Simulation summary

| Compound | Space group | Functional | L* (CIELAB colour) | a* | CIE b* | C* |
|---|---|---|---|---|---|---|
| orthorhombic Hf$_2$AgZn$_3$ intermetallic | Fmmm, no. 69 | r2SCAN | 79 | 1 | 9 | 9 |
| hexagonal Mg$_6$AuIn$_2$ intermetallic | P$\bar{6}$2m, no. 189 | r2SCAN | 90 | 1 | -1 | 2 |
| Ca6IrAg5 | Cmmm | r2SCAN | 82 | 0.00 | 5 | 5 |
| tetragonal MnRhZn$_2$ intermetallic | I4/mmm, no. 139 | r2SCAN | 79 | -7 | 1 | 7 |